Computed values

We ran r2SCAN on Ta2CoSi2 (Immm) and found that its bulk modulus is 241 GPa.

When the YFeF6(100) surface (C2/m) (13.1 Å film) is calculated with SCAN+rVV10 (remark: doubtful: it includes the strain energy of another functional's geometry), the surface energy is 1.2 J/m2.

When BaSr2CaSe4 (P2/m) is calculated with r2SCAN50, the computed largest gap near EF is 5.321 eV and the computed E_LUMO − E_HOMO is 5.321 eV.

We ran LDA on a neutral missing Zr atom in ZrCo5 (F-43m) (24-atom cell) and found that its density of states N(E) averaged over approximately EF ± 0.4 eV is 1.479 states/eV per atom, its spin polarisation near the Fermi level is -66.27 %, its net magnetic moment of the simulation cell (spin only) is 29.16 μ_B and its maximum local spin moment is 1.792 μ_B.

We ran HSE06 on the Y2NiF8(001) surface (C2/m) (8.6 Å film) and found that its mean nearest-neighbour (NN) spacing is 2.061 Å, its slab thickness d between the centres of the outermost atoms is 7.300 Å and its smallest interatomic separation is 1.929 Å.

When a substitutional N impurity at the O site in Y2BiO2 (I4/mmm) (1 in 10) is calculated with HSE06 (remark: doubtful), the density of states N(E) averaged over approximately EF ± 0.4 eV is 0.119 states/eV per atom.

When Ca4PdAu2Ag (R-3m) is calculated with PET-OMat-S (machine-learned potential), the lowest zone-centre optic mode frequency (negative when imaginary) is 39.80 cm-1.

When a neutral missing In atom (site 4 of 5) in In5GaAs3Sb3 (P3m1) (36-atom cell) is calculated with HSE06, the computed E_LUMO − E_HOMO is 0.000 eV and the maximum local spin moment is 0.120 μ_B.